DFT results

With LDA, we obtain for an iridium-on-hafnium substitution in 1T-hafnium(IV) telluride (1/9 substitution) (remark: doubtful: it includes the strain energy of another functional's geometry) a substitution energy of 2.53 eV.

Calculations on a neutral ruthenium vacancy defect in tetragonal NbRu2Cu [P4/mmm, #123] (32-atom simulation cell, with respect to the elemental phases) with HSE (remark: doubtful: it includes the strain energy of another functional's geometry) yield a formation energy of 1.74 eV.

Calculations on rhombohedral CoRh3Te4Br4 [R3m, #160] with rVV10 yield a formation energy of -0.49 eV/atom.

With HSE, we obtain for a neutral boron vacancy defect in orthorhombic GaAl2BAs4 [Pmm2, #25] (64-atom simulation cell, with respect to the elemental phases) (remark: doubtful: it includes the strain energy of another functional's geometry) a formation energy of 2.30 eV.

Calculations on orthorhombic CsK2Au2 [Cmc21, #36] with GGA-PBEsol yield a computed band gap of 0.00 eV.

Calculations on a lead-on-cadmium substitution in stannite Cu2CdSnTe4 (1/4 substitution) with r²SCAN yield a net spin moment of the cell of 0.000 μB and a largest spin moment on one atom of 0.000 μB.

Calculations on a niobium-on-tungsten substitution in cubic WIrO6 [Fm-3m, #225] (1/4 substitution) with BEEF-vdW (remark: doubtful: it includes the strain energy of another functional's geometry) yield a substitution energy of -0.85 eV.

With TM, we obtain for a (001) film of ScZnIn2 (about 7 Å thick ({0001} on the underlying hexagonal axes), with Mg for the outermost In) a computed band gap of 0.00 eV.

Calculations on a germanium-on-aluminum substitution (9-fold site) in cubic Ti6Rh7Al16 [Fm-3m, #225] (1/16 substitution) with rev-vdW-DF2 yield a density of states within about 0.4 eV of the Fermi level of 0.514 states/eV per atom.

Calculations on monoclinic WMo4S4Se6 [Cm, #8] with r2SCAN+D3(BJ) (remark: doubtful) yield a mean electron effective mass of 0.66 m_e.

With MGGAC, we obtain for a (110) film of Ti3Fe2Pd (about 8 Å thick (on the ordered crystal's own axes), with Ru for the outermost Fe) a density of states within about 0.2 eV of the Fermi level of 0.763 states/eV per atom.

With optB86b-vdW, we obtain for the (001) surface of CsInBr2 [C2/c] (16.7 Å film) an ionization energy of 4.56 eV.

Calculations on MgHfSb [P4/nmm] with PET-MAD-S 1.6 (machine-learned potential) yield a volume of 22.7 Å³/atom.

With r²SCAN, we obtain for monoclinic Cs3RbPd2Se4 [Cm, #8] a volume of 32.0 Å³/atom.

Calculations on a (10-11)-oriented surface of rhombohedral Pd2NiGe4 [R-3m, #166] (9.9 Å thick layer) with r²SCAN yield a density of states within about 0.2 eV of the Fermi level of 0.413 states/eV per atom.

With r²SCAN, we obtain for Ba2CN2BrCl [P1] a volume of 25.9 Å³/atom.

Calculations on monoclinic BaSI [C2/m, #12] with GGA-PBEsol yield a lowest optical phonon at the zone centre (negative if imaginary) of 46.23 cm⁻¹.

With LDA, we obtain for the (001) surface of Rb2CaBr4 [C2/m] (8.1 Å film) an electron affinity of 2.03 eV.

With r²SCAN, we obtain for a neutral nitrogen interstitial in tetragonal BaSr4Ca4 [I4/mmm, #139] (supercell of 27 atoms) a density of states within about 0.4 eV of the Fermi level of 1.102 states/eV per atom.

With r²SCAN, we obtain for a (010)-oriented surface of orthorhombic Sc7Co2Se2 [Imm2, #44] (13.8 Å thick layer) a density of states within about 0.2 eV of the Fermi level of 0.881 states/eV per atom.

Calculations on a (100)-oriented surface of orthorhombic MgZnS2 [Pnma, #62] (9.4 Å thick layer) with LDA yield a computed band gap of 2.01 eV.

Calculations on a neutral yttrium antisite on the aluminum site (5-fold site) in tetragonal YAl6 [P4/nbm, #125] (supercell of 28 atoms) with r²SCAN yield a mean outward shift of the defect site's first shell of neighbours of 0.495 Å and a largest shift of a host atom of 1.790 Å.

With GGA-PBEsol, we obtain for a (11-20)-oriented surface of trigonal Pt2Pd7 [P-31m, #162] (4.8 Å thick layer) a work function of 5.41 eV.

With GAM, we obtain for rhombohedral Zn2Al3GaSe8 [R-3m, #166] a shear modulus (Hill average) of 28.19 GPa, a Young's modulus (Hill average) of 72.25 GPa, a highest zone-centre vibration of the computed cell of 331.3 cm⁻¹, an energy of mixing from ZnGa2Se4 and ZnAl2Se4 in the Fd-3m structure of 1.916 meV/atom, a Poisson's ratio (Hill average) of 0.281 and a longitudinal speed of sound in a polycrystal of 4.422 km/s.

With HSE, we obtain for a neutral Sb-on-As antisite (site 3 of 3) in In4Ga2As3Sb3 [Pm] (24-atom cell) a density of states within about 0.4 eV of the Fermi level of 0.039 states/eV per atom.

Calculations on V substituting for Ti (next to 5 C and 1 N) in TiHfCN [P4mm] (1 in 12) with HSE yield a density of states within about 0.4 eV of the Fermi level of 0.229 states/eV per atom.

With LDA, we obtain for the (100) surface of AgPbSeF [P4/nmm] (8.2 Å film) a computed smallest direct gap of 1.349 eV.

With HSE, we obtain for a (100)-oriented surface of monoclinic Pt4CuGa [C2/m, #12] (16.5 Å thick layer) (remark: doubtful: it includes the strain energy of another functional's geometry) a surface energy of 1.79 J/m2.

Calculations on a (010)-oriented surface of monoclinic BeCdHgTe3 [Cm, #8] (6.5 Å thick layer) with r²SCAN yield an electron affinity of 3.65 eV.

Calculations on orthorhombic CuMnZrS4 [Imma, #74] with r²SCAN yield a lattice constant a of 7.275 Å, a lattice constant b of 7.310 Å and a lattice constant c of 10.12 Å.

Calculations on a neutral selenium antisite on the platinum site (site 2 of 5) in trigonal PtSeTe [P3m1, #156] (45-atom simulation cell, with respect to the elemental phases) with HSE06+D3(BJ) (remark: doubtful: it includes the strain energy of another functional's geometry) yield a formation energy of 1.78 eV.

Calculations on tetragonal La2O [P4/mmm, #123] with r²SCAN yield a density of states within about 0.4 eV of the Fermi level of 0.876 states/eV per atom.